DFT results

interstitially dissolved H at the Σ5 (310)[001] symmetric tilt GB of fcc Cu, one H atom per 0.20 nm² of GB area, tension normal to the GB at 0 K, lateral lattice parameters fixed, 40-site bicrystal, minimum width 3.6 Å, GB spacing 12 Å, strain relative to the length of the clean bicrystal | r2SCAN meta-GGA | interatomic distance of the Cu-Cu pair the load elongates most, at the ideal strength point 3.99 Å | largest free-volume sphere radius at peak stress, measured to the nearest nucleus 2.1 Å | maximum sideways shift between adjacent atoms at the stress peak 0.2 Å